crystal & space group & measured & method & shear modulus [GPa] & Young's modulus [GPa] \\
\hline
AlSi2C2N & Pmn21 & - & r²SCAN & 172 & 410 \\
SrAgSF & P4/nmm & - & r²SCAN+rVV10 & 34 & 87 \\
Ag2Hg2SiSe3S2 & P1 & - & r²SCAN & 13 & 35 \\
LiSc2Zr3Pt4AuPb2Sn3 & I-4m2 & - & r²SCAN+rVV10 & 61 & 158 \\
NaCl-type erbium monoantimonide & - & - & r²SCAN & 43 & 106 \\
In2SiO4F2 & Pnma & - & r²SCAN & 58 & 153 \\
SbTe2 & C2/m & - & r²SCAN+D4 & 9 & 23 \\
VSi2O6 & P-1 & - & r²SCAN+U & 30 & 74 \\
Ti5Ta3Al2B8C2 & P63/mmc & - & r²SCAN & 190 & 446 \\
SbAs3O6 & P4332 & - & r²SCAN+rVV10 & 13 & 31 \\
4H-carborundum & - & Young's modulus 480 GPa (4H, single crystal, 298 K, p-type layer, doubly-clamped beams, resonant beam frequency); SiC (phase not stated): shear modulus 190 GPa (ceramic, approximate value) & r²SCAN+rVV10 & 202 & 469 \\
ZnSbO3F & Pca21 & - & r²SCAN+rVV10 & 62 & 164 \\